At the r2SCAN meta-GGA level, Ruddlesden-Popper Sr$_{2}$FeO$_{4}$ shows a shear modulus of 71 GPa and a Young's modulus of 179 GPa.
According to TDDFT on the F centre (PBE0, in an embedded cluster), MgO (F-43m) has a mean energy of the F centre's absorption band by TDDFT of 4.34 eV, a photon energy of the lowest part of the F centre's band by TDDFT of 4.34 eV and a splitting of the F centre's band by TDDFT of 0.00 eV.
At the r2SCAN meta-GGA level, the Ag$_{3}$BeTe$_{4}$ (112) surface (I-42m, tetragonal) shows a surface energy of 0.14 J/m2.
At the r²SCAN+rVV10 level, GeSbTe3 (R3m) shows a density of 6.36 g/cm³, an energy above competing phases of 45 meV/atom, a cohesive energy of 2.92 eV/atom and a states at Fermi level of 0.52 per eV per atom.
According to HSE06 hybrid DFT, HoOsGeH (P4/nmm, tetragonal) has a volume of 14.9 Å³/atom.
At the r2SCAN meta-GGA level, Cu2InBSe4 (I-4) shows a formation energy of -0.35 eV/atom.
At the r2SCAN meta-GGA level, Hf2TiC2 (C2/m) shows a bulk modulus of 187 GPa.
According to r2SCAN meta-GGA, the (100) surface of PdAsTe (P213) has an adsorption energy of whole H2O in r2SCAN of -0.22 eV.
According to r²SCAN+rVV10, Th$_{2}$Pd (I4/mcm, tetragonal) has an elongation of the equilibrium shape of 1, a flatness of the equilibrium shape of 1.01, a mean surface energy of the equilibrium shape of 1.51 J/m², a formation energy of a 5 nm particle of -0.200 eV per atom, a sphericity of the equilibrium shape of 0.97 and a share of the equilibrium shape on {001} of 4.5 %.
At the r2SCAN meta-GGA level, the (331) surface of TmIr2 (Fd-3m) shows a work function of 3.73 eV.
At the r2SCAN meta-GGA level, NbO(AsO4) (P4/nmm) shows a volume of 13.0 Å³/atom.
According to r²SCANh, Y8Sc18AlN27 (P3m1) has a theoretical band gap of 1.07 eV.
At the HSE06+D3 level, Pb$_{2}$Ti$_{3}$O$_{8}$ (C2/m, monoclinic) shows a net magnetic moment of 0.00 μB/atom.
According to r2SCAN meta-GGA, Zr$_{5}$NiSb$_{9}$ (P4/n, tetragonal) has a volume of 23.1 Å³/atom.
According to r2SCAN meta-GGA, the CoNi (01-12) surface (R-3m, rhombohedral) has a work function of 4.97 eV.
At the HSEsol level, Ga7Al8BiSb16 (P1) shows a density of 5.09 g/cm³ and an energy above competing phases of 43 meV/atom.